formula & space group & method & ΔHf [eV atom⁻¹] \\
\hline
BaPdHgGa & No. 160 & GGA-PBEsol & -0.5 \\
LaCd2HgSi & I4mm & GGA-PBEsol & -0.4 \\
delafossite PdCoO₂ & - & r²SCAN & -1.1 \\
Rb2HfFBr5 & I4mm & MS1 & -2.1 \\